{"compound": "PbZnF6", "space_group": "R-3", "method": "HSE06 with spin-orbit coupling where it matters", "electron effective mass m* [mₑ]": 0.66}